Computed values

V_Ti× in Ti₁₇Ru₃₁Ge₁₆ in I4̄3m, cubic (Ti-rich) was studied in r²SCAN, where its formation energy equals 0.3 eV.
Within r²SCAN, a neutral Fe vacancy in CrFePt2 in P4/mmm (Fe-rich) is found to have a formation energy of 1.0 eV.
V_O× in Ba₂ZnTaO₆ in Fm3̄m, cubic (O-rich) was studied in r²SCAN, where its formation energy equals -0.3 eV.
V_N× in CaZrN₂ in R3̄m, rhombohedral (N-rich) was studied in r²SCAN, where its formation energy equals 3.1 eV.